First-principles data

α-cristobalite SiO2(101) surface with 4.9 single silanol groups per nm², C atom (in C2H7O2Si; bonded to 3 H and Si; one of 2 alike) of the adsorbed product of the step O-SiMe2(NMe2)* + H2O2 → O-SiMe2(OOH)* + HNMe2 (earlier: SiMe2(NMe2)2 binds at O-H and loses NMe2 as HNMe2), coverage 0.61 per nm² by PBEsol ΔSCF on r²SCAN+rVV10 geometries (remark: not checked against measurements; the product may have lower forms) → core-level C 1s binding-energy shift (relative to C bonded to 3 H and Si in gaseous SiMe2(NMe2)2) 0.40 eV